DFT results

| formula | space group | system | functional | density of electronic states g(E) within roughly 0.2 eV on either side of the Fermi level [states/eV per atom] |
|---|---|---|---|---|
| NbIr$_{7}$ | Fm-3m | lattice fixed to that of ZrIr$_{7}$ | PBEsol | 0.816 |